Simulation summary

| Crystal | Symmetry | System | Functional | Result |
|---|---|---|---|---|
| CuGaO5Sc2 | P-6m2 | - | HSE06 | calculated band gap 3.25 eV |
| NpO4Sr | Cmmm | - | HSE06 | calculated band gap 3.39 eV |
| PtSrZn | Pnma | - | r²SCAN | bulk modulus 73 GPa |
| Hf5O9S | P21/c | - | r²SCAN | bulk modulus 225 GPa |
| YMg2Au | Cmcm | (041) surface | r²SCAN | work function 3.27 eV |
| Cu2GeHgSe3Te | Cm | - | HSE06 | calculated band gap 0.46 eV |
| LiSbSr | Pnma | - | r²SCAN+rVV10 | density 4.41 g/cm³; energy above competing phases -86 meV/atom; cohesive energy 3.25 eV/atom |
| RuV2 | I4/mmm | - | r²SCAN | formation energy -0.38 eV per atom |
| KNaLa4Ge2Te3 | P3m1 | - | GGA-PBEsol | density 5.28 g/cm³; energy above competing phases 111 meV/atom; states at Fermi level 0.13 per eV per atom |
| Al3InSb4 | Pmn21 | start: r²SCAN | G0W0@r²SCAN | least direct gap by G0W0 from r2SCAN 1.62 eV; excess of the least direct gap over the band gap by G0W0 from r2SCAN 0.00 eV |
| In2Se4Zn | Fd-3m | - | a fit to the RPA's screening (on r²SCAN's bands) | inverse range of the screening 1.23 Å⁻¹ |
| Ga3Ge4Ni3 | Im-3m | - | r²SCAN | volume 14.9 Å³ per atom |
| Ir2Au4Be2Al | I4/mmm | - | r²SCAN | volume 14.1 Å³ per atom |
| BiFLa8N2OSn3 | P21 | - | r²SCAN | volume 29.3 Å³ per atom |
| Al3As2Sb | Imm2 | - | r²SCAN+rVV10 | density 3.95 g/cm³; energy above competing phases 22 meV/atom; cohesive energy 3.82 eV/atom |
| GeSr | P212121 | - | r²SCAN | bulk modulus 39 GPa |